Simulation summary

compound	space group	method	largest spin moment within a sphere [μB]
tetragonal Cr1 Ge4 Pt3 Y2	P-4m2	r2SCAN	3.02